formula; symmetry; functional; remark; highest zone-center phonon frequency [cm-1]
triclinic RuSi4P4; #1; r2SCAN; without LO-TO splitting; 523
LiLa(CN2)2; P21/m; r2SCAN; without LO-TO splitting; 2076